Computed values

- triclinic KAlSeS (P-1), P-1 chemical order, 43% hetero-pairs: SCAN (remark: doubtful: it includes the strain energy of another functional's geometry) formation enthalpy -1.4 eV/atom
- tetragonal Cd₂PbSiSb₄ (I-42m): PET-OMat-S (machine-learned potential) stiffness matrix element C44 21.58 GPa, Poisson's ratio (Voigt–Reuss–Hill average) 0.338, longitudinal wave velocity of the polycrystalline aggregate 3.096 km/s, vt (polycrystal) 1.532 km/s, θD from elastic constants 157.2 K
- orthorhombic MgVO₃ (Cmcm), -3% equibiaxial strain in (010): LDA+U me* 2.18 m₀
- rhombohedral Cd₆S₅Te (R3), pressure: 1.5 GPa: HSE06 average volume per atom 26 Å³ per atom